Simulation summary

Q: What does r2SCAN give for the tetragonal GdFeSi(001) surface in P4/nmm?
A: The work function is 2.6 eV.

Task: estimate the the study of adsorption in HSE06 (starting from r2SCAN's structures) result for the tetragonal PrNi₂Si₂(103) surface in I4/mmm.
Answer: adsorption energy of H by HSE06 -0.609 eV, adsorption energy of CO by HSE06 -1.34 eV and adsorption energy of H less that of CO by HSE06 0.73 eV

Task: estimate the r2SCAN result for FeSi-type RuGe.
Answer: energy of the cheapest swap of two unlike atoms 2.65 eV

Task: estimate the r2SCAN+rVV10 result for tetragonal YB₄ in P4/mbm.
Answer: density 4.35 g/cm³, cohesive energy 6.58 eV/atom and states at Fermi level 0.099 per eV per atom
Experimentally, YB4 (P4/mbm) has a density of 4.36 g/cm³ (tetragonal).

Task: estimate the r2SCAN result for Sc3TaN4 in Cmmm.
Answer: shear modulus 188 GPa and Young's modulus 450 GPa

Task: estimate the PBEsol result for the cubic Mn₂FeSi(331) surface in F-43m.
Answer: surface energy 3.1 J/m²

Task: estimate the DD-r2SCANH with spin-orbit coupling result for monoclinic Ga₂O₃.
Answer: excess of the least direct gap over the band gap by DD-r2SCANH 0.00 eV

Q: What does the study of a defect (r2SCAN, against HSE06's band edges) give for Sc on Si's site in KSi2P3 in C2/c?
A: The defect's formation energy in mid-gap, under the growth that favours it is 2.32 eV.